* α-cristobalite SiO2(101) with 4.9 single silanols per nm², band of the O-H stretch of weakly hydrogen-bonded OH bonded to Si (the 3rd highest in wavenumber of 3 such; one mode per cell) at the reacting site after the step Hf-O-H* + HfCl4 → Hf-O-HfCl3* + HCl (earlier: HfCl4 binds at O-H and loses Cl as HCl, then H2O replaces the grafted group's Cl with OH, releasing HCl (three times)), 1.6 nm² cell: r2SCAN+rVV10 (remark: such values missed their lab check in r2SCAN+rVV10; the product may have lower forms) wave number (harmonic) 3641 cm⁻¹, harmonic wavenumber after deuteration (H → D) 2652 cm⁻¹